{"formula": "hydroxyl-terminated monoclinic HfO2(001) with 7.6 bridging OH/nm², loaded with 0.9 HCl/nm²", "case": "periodic surface cell, 1.05 nm² in area", "xc": "RPBE//r²SCAN+rVV10", "change in vacuum level on surface modification, aligned to the potential in the slab interior [eV]": 0.09}